Simulation summary

When Cd8YCs (C2/m) is calculated with PET-OMat-S (machine-learned potential), the formation energy from the elements is -0.10 eV per atom.